| formula | symmetry | system | theory | remark | result |
|---|---|---|---|---|---|
| Li₂ZnIn₂Se₄S | Cm, No. 8 | - | HSE12s+SOC | - | calculated band gap 2.41 eV |
| TiNiSi₄ | R3̄m, No. 166 | - | DFT (r2SCAN) | - | lattice constant a 3.657 Å; lattice constant c 22.70 Å; density 4.147 g/cm³; mean distance to the nearest neighbour 2.354 Å; shortest distance from Si to its first shell of neighbours 2.273 Å; longest distance from Si to its first shell of neighbours 2.965 Å |
| CsRbLa2O4 | P-6m2 | - | DD-RSH-CAM | - | calculated band gap 5.66 eV |
| V2Mn3Si | R-3m | - | SevenNet-l3i5 (machine-learned potential) | - | volume 12.2 Å³ per atom |
| Mg₂GeSiP₄ | I4̄, No. 82 | - | hybrid DFT (HSE06) | - | calculated band gap 2.10 eV |
| Ge₅S₃Te₂ | C2/m, No. 12 | - | DFT (r2SCAN) | - | density 5.155 g/cm³; mean distance to the nearest neighbour 2.595 Å; lattice constant a 13.04 Å; lattice constant b 3.980 Å; lattice constant c 10.12 Å; β of the conventional cell 118.8 ° |
| NiAl7 | C2/m | - | hybrid DFT (HSE06) | doubtful: it includes the strain energy of another functional's geometry | energy of formation -0.11 eV per atom |
| Ag₂CdGeSeTe₃ | Cm, No. 8 | - | hybrid DFT (HSE06) | - | calculated smallest direct gap 0.559 eV |
| MnSc₂S₂Se₂ | P1, No. 1 | - | TPSS | doubtful: it includes the strain energy of another functional's geometry | energy of formation -1.27 eV per atom |
| TiIr₂Ga | Fm3̄m, No. 225 | - | HSE12 | - | calculated band gap 0.00 eV |
| IrPtGeSi | Pmn2₁, No. 31 | - | hybrid DFT (HSE06) | - | calculated band gap 0.00 eV |
| Mg₇Ga | Fm3̄m, No. 225 | - | SOGGA | - | energy of formation -0.02 eV per atom |
| La₂Ru₂Zn | Immm, No. 71 | - | DFT-PBEsol | - | volume 20.7 Å³ per atom |
| Cd3STe2 | P3m1 | - | HSE12s+SOC | - | calculated smallest direct gap 0.724 eV |
| PbSiGe6 | I-4 | +1% biaxial strain in the (001) plane | GFN1-xTB (tight binding) | - | density of states within about 0.2 eV of the Fermi level 0.035 states/eV per atom; energy relative to the unstrained cell 1.431 meV/atom; mean in-plane stress, positive in tension 0.896 GPa |
| ScInGaAl | Pmmm, No. 47 | - | r2SCAN+SOC | - | density of states within about 0.2 eV of the Fermi level 0.401 states/eV per atom |
| Pb₂SnGeAs₄ | I4̄, No. 82 | - | DFT (LDA) | doubtful: the gap is so narrow that the bands may be crossed or inverted | calculated smallest direct gap 0.251 eV |
| InNi₂Ga | P4/mmm, No. 123 | - | vdW-DF2 | - | volume 15.5 Å³ per atom |
| Sc₂AgF₈ | C2/m, No. 12 | - | DFT-PBEsol | - | volume 12.6 Å³ per atom |
| MgZn₃S₃Se | R3m, No. 160 | - | DFT (r2SCAN) | - | volume 21.1 Å³ per atom |
| Ca₂PdAu | Fm3̄m, No. 225 | - | DFT (r2SCAN) | - | elastic constant C44 26.27 GPa; Poisson's ratio (Hill average) 0.313; longitudinal speed of sound in a polycrystal 3.594 km/s; transverse speed of sound in a polycrystal 1.876 km/s; elastic Debye temperature 220.8 K |
| Sr₂HfSe₄ | I4/mmm, No. 139 | - | DFT (r2SCAN) | - | hole mass (harmonic mean over directions) 0.662 m_e |
| Cs₂NaRhF₆ | Fm3̄m, No. 225 | +3% (001) biaxial strain | PBEsol+DMFT | - | largest lasting moment of a d shell in the paramagnet 0.036 μB; largest instantaneous moment of a d shell 0.789 μB |
| RbCdAs | P4/nmm, No. 129 | - | r2SCANh | - | calculated band gap 1.00 eV |
| YSc₂InN₄ | P4/mmm, No. 123 | biaxially strained by +2% in the (001) plane, cell otherwise fixed | DFT (r2SCAN) | - | energy relative to the unstrained cell 12.89 meV/atom; mean in-plane stress, positive in tension 8.056 GPa |
| MgCd₃SeTe₃ | R3m, No. 160 | - | WC | doubtful: it includes the strain energy of another functional's geometry | energy of formation -0.54 eV per atom |
| YCuOSe | P4/nmm, No. 129 | - | DFT-PBEsol | - | elastic constant C13 61.98 GPa; elastic constant C33 113.5 GPa; elastic constant C44 30.04 GPa; Poisson's ratio (Hill average) 0.307; longitudinal speed of sound in a polycrystal 4.764 km/s; transverse speed of sound in a polycrystal 2.513 km/s |
| In₂GaAlP₄ | Cm, No. 8 | - | DFT-PBEsol | - | highest zone-centre vibration of the computed cell 420.6 cm⁻¹ |
| BeCd₃Se₄ | I4̄2m, No. 121 | - | vdW-DF3-opt2 | - | calculated smallest direct gap 0.918 eV |
| Ba₃La₃YO₉ | R3, No. 146 | - | HISS+SOC | doubtful: it includes the strain energy of another functional's geometry | energy of mixing from Ba3Y4O9 and Ba3La4O9 in the R3 structure 18.89 meV/atom |
| NaGaGeO₄ | I4̄, No. 82 | - | PET-OMAD-S (machine-learned potential) | - | volume 14.4 Å³ per atom |
| CsY₂TlS₄ | P6̄m2, No. 187 | - | rVV10+SOC | - | volume 27.7 Å³ per atom |